Simulation summary

Formula, Case, Method, Remark, Result
ligand exchange reaction [Mn(C3H4N2)(H2O)5]²⁺ + C3H4N2 → [Mn(C3H4N2)2(H2O)4]²⁺ + H2O in water, "ligand, in any protonation state: pyrazole", PBE0-D3(BJ)/SMD//B3LYP-D4 with 12 explicit outer waters, the same calculation in ωB97M-V/SMD missed its lab check; the method's mean absolute error on like measurements is 3.3 log units, base-10 logarithm of the binding constant K at 25 °C -0.9
complexation equilibrium [FeI(H2O)5]²⁺ + I⁻ ⇌ [FeI2(H2O)4]⁺ + H2O in water, -, ωB97M-V/SMD//B3LYP-D4 with no outer waters, this method missed its lab check; the method's mean absolute error on like measurements is 9.3 log units, base-10 logarithm of the binding constant K at 25 °C 5.7; standard Gibbs free energy of reaction at 25 °C -32.7 kJ mol⁻¹